Compound  Space group  Theory  Result
AmRbPo₂  R3̄m  r²SCAN+rVV10  plasma frequency 1.78 eV; rms Fermi velocity 2.31 ×10⁵ m/s; resistivity times mean free path 41.6 ×10⁻¹⁶ Ω m²; lowest plasma frequency 0.12 eV; highest plasma frequency 2.18 eV; resistivity times mean free path along best axis 27.8 ×10⁻¹⁶ Ω m²
NbTi₂C₂  C2/c  r2SCAN  plasma frequency 3.79 eV; rms Fermi velocity 3.94 ×10⁵ m/s; resistivity times mean free path 14.1 ×10⁻¹⁶ Ω m²; lowest plasma frequency 3.13 eV; highest plasma frequency 4.36 eV; resistivity times mean free path along best axis 11.2 ×10⁻¹⁶ Ω m²
BiSnRb₂  Pbcm  r²SCAN+rVV10  plasma frequency 2.07 eV; rms Fermi velocity 6.07 ×10⁵ m/s; resistivity times mean free path 90.1 ×10⁻¹⁶ Ω m²; lowest plasma frequency 0.48 eV; highest plasma frequency 3.50 eV; resistivity times mean free path along best axis 35.2 ×10⁻¹⁶ Ω m²
Mg2Si  P4/nmm  r2SCAN  plasma frequency 3.86 eV; rms Fermi velocity 6.33 ×10⁵ m/s; resistivity times mean free path 22.7 ×10⁻¹⁶ Ω m²; lowest plasma frequency 2.88 eV; highest plasma frequency 4.26 eV; resistivity times mean free path along best axis 19.1 ×10⁻¹⁶ Ω m²
Pt₄Er₃  R3̄  r2SCAN  plasma frequency 3.03 eV; rms Fermi velocity 4.60 ×10⁵ m/s; resistivity times mean free path 26.6 ×10⁻¹⁶ Ω m²; lowest plasma frequency 2.93 eV; highest plasma frequency 3.22 eV; resistivity times mean free path along best axis 23.5 ×10⁻¹⁶ Ω m²
Pt₃RhY₂Si₄  P4̄m2  r2SCAN  plasma frequency 4.40 eV; rms Fermi velocity 5.53 ×10⁵ m/s; resistivity times mean free path 14.7 ×10⁻¹⁶ Ω m²; lowest plasma frequency 3.66 eV; highest plasma frequency 4.73 eV; resistivity times mean free path along best axis 12.6 ×10⁻¹⁶ Ω m²
SnTl₂Te₅  I4/mcm  r²SCAN+rVV10  plasma frequency 0.28 eV; rms Fermi velocity 2.57 ×10⁵ m/s; lowest plasma frequency 0.25 eV; highest plasma frequency 0.33 eV
ZrBaSb₂  R3̄m  r²SCAN+rVV10  plasma frequency 2.22 eV; rms Fermi velocity 5.66 ×10⁵ m/s; resistivity times mean free path 57.9 ×10⁻¹⁶ Ω m²; lowest plasma frequency 1.95 eV; highest plasma frequency 2.34 eV; resistivity times mean free path along best axis 52.1 ×10⁻¹⁶ Ω m²
Y₂Te  Pnma  r²SCAN+rVV10  plasma frequency 1.86 eV; rms Fermi velocity 2.31 ×10⁵ m/s; resistivity times mean free path 36.4 ×10⁻¹⁶ Ω m²; lowest plasma frequency 1.61 eV; highest plasma frequency 2.13 eV; resistivity times mean free path along best axis 30.8 ×10⁻¹⁶ Ω m²
Y2PtGe2  P4/mbm  r2SCAN  plasma frequency 2.43 eV; rms Fermi velocity 3.32 ×10⁵ m/s; resistivity times mean free path 31.6 ×10⁻¹⁶ Ω m²; lowest plasma frequency 2.32 eV; highest plasma frequency 2.63 eV; resistivity times mean free path along best axis 24.7 ×10⁻¹⁶ Ω m²
TiV4W3  P4/mmm  r2SCAN  plasma frequency 6.31 eV; rms Fermi velocity 4.73 ×10⁵ m/s; resistivity times mean free path 6.49 ×10⁻¹⁶ Ω m²; lowest plasma frequency 6.31 eV; highest plasma frequency 6.32 eV; resistivity times mean free path along best axis 6.41 ×10⁻¹⁶ Ω m²
TiPdCuAl  F-43m  r2SCAN  plasma frequency 3.32 eV; rms Fermi velocity 3.62 ×10⁵ m/s; resistivity times mean free path 16.9 ×10⁻¹⁶ Ω m²
Rh₃YC  Pm3̄m  r2SCAN  plasma frequency 1.95 eV; rms Fermi velocity 4.75 ×10⁵ m/s; resistivity times mean free path 72.3 ×10⁻¹⁶ Ω m²
PtY₂N₂  I4/mmm  r2SCAN  plasma frequency 1.02 eV; rms Fermi velocity 3.61 ×10⁵ m/s; resistivity times mean free path 203 ×10⁻¹⁶ Ω m²; lowest plasma frequency 0.96 eV; highest plasma frequency 1.12 eV; resistivity times mean free path along best axis 183 ×10⁻¹⁶ Ω m²
Au₆Ag₂Pt  C2/m  r2SCAN  plasma frequency 6.97 eV; rms Fermi velocity 10.4 ×10⁵ m/s; resistivity times mean free path 10.9 ×10⁻¹⁶ Ω m²; lowest plasma frequency 6.63 eV; highest plasma frequency 7.34 eV; resistivity times mean free path along best axis 10.0 ×10⁻¹⁶ Ω m²
Pd₄Mg₃Ca₂  Cmce  r2SCAN  plasma frequency 3.28 eV; rms Fermi velocity 5.02 ×10⁵ m/s; resistivity times mean free path 24.7 ×10⁻¹⁶ Ω m²; lowest plasma frequency 3.07 eV; highest plasma frequency 3.53 eV; resistivity times mean free path along best axis 22.1 ×10⁻¹⁶ Ω m²
Bi₅SnCa₂  Cmmm  r²SCAN+rVV10  plasma frequency 6.26 eV; rms Fermi velocity 9.10 ×10⁵ m/s; resistivity times mean free path 12.6 ×10⁻¹⁶ Ω m²; lowest plasma frequency 6.20 eV; highest plasma frequency 6.36 eV; resistivity times mean free path along best axis 12.5 ×10⁻¹⁶ Ω m²
W₅V₄  C2/m  r2SCAN  plasma frequency 5.80 eV; rms Fermi velocity 5.24 ×10⁵ m/s; resistivity times mean free path 8.63 ×10⁻¹⁶ Ω m²; lowest plasma frequency 5.38 eV; highest plasma frequency 6.12 eV; resistivity times mean free path along best axis 7.94 ×10⁻¹⁶ Ω m²
AuCu₄Ni  C2/m  r2SCAN  plasma frequency 6.21 eV; rms Fermi velocity 6.80 ×10⁵ m/s; resistivity times mean free path 9.07 ×10⁻¹⁶ Ω m²; lowest plasma frequency 5.93 eV; highest plasma frequency 6.60 eV; resistivity times mean free path along best axis 8.39 ×10⁻¹⁶ Ω m²
Ti7SiN8  Fm-3m  r2SCAN  plasma frequency 5.30 eV; rms Fermi velocity 4.54 ×10⁵ m/s; resistivity times mean free path 8.39 ×10⁻¹⁶ Ω m²
Pd₂Ni₂Zr₂HfAs₄  Pm  r2SCAN  plasma frequency 1.05 eV; rms Fermi velocity 2.58 ×10⁵ m/s; resistivity times mean free path 125 ×10⁻¹⁶ Ω m²; lowest plasma frequency 0.87 eV; highest plasma frequency 1.19 eV; resistivity times mean free path along best axis 101 ×10⁻¹⁶ Ω m²
Zn₄Pt₃PdSr₂  P4̄m2  r2SCAN  plasma frequency 3.85 eV; rms Fermi velocity 6.07 ×10⁵ m/s; resistivity times mean free path 22.8 ×10⁻¹⁶ Ω m²; lowest plasma frequency 3.02 eV; highest plasma frequency 4.20 eV; resistivity times mean free path along best axis 19.1 ×10⁻¹⁶ Ω m²
YMo2Al4  I4/mmm  r2SCAN  plasma frequency 3.53 eV; rms Fermi velocity 4.34 ×10⁵ m/s; resistivity times mean free path 18.2 ×10⁻¹⁶ Ω m²; lowest plasma frequency 3.32 eV; highest plasma frequency 3.63 eV; resistivity times mean free path along best axis 16.3 ×10⁻¹⁶ Ω m²
Ga₄RuNi₃  P4/mmm  r2SCAN  plasma frequency 5.33 eV; rms Fermi velocity 6.12 ×10⁵ m/s; resistivity times mean free path 11.2 ×10⁻¹⁶ Ω m²; lowest plasma frequency 3.44 eV; highest plasma frequency 6.05 eV; resistivity times mean free path along best axis 8.53 ×10⁻¹⁶ Ω m²